Simulation summary

When a surface Ge atom (bonded to 3 Ge, and to Hf of the adsorbate; 0.4 Å below the adsorbate-free surface's top heavy atom) beside the adsorbed product of the step Hf(NMe2)3* → Hf(NMe2)2* + NMe2* (earlier: Hf(NMe2)4 dissociates at its bond to NMe2) on clean Ge(100)-p(2×2) surface with asymmetric dimers (surface coverage 0.78 nm⁻²) is calculated with PBEsol ΔSCF on r2SCAN+rVV10 geometries (remark: its lab check passed, but had no case like this; a 3p hole stands in for the 3d one; the product may have lower forms), the EB(Ge 3d5/2) (adsorbate-free surface E_vac = 0, calibrated to one experimental line) is 33.58 eV and the Ge 3d5/2 binding energy shift relative to the substrate peak is -0.25 eV.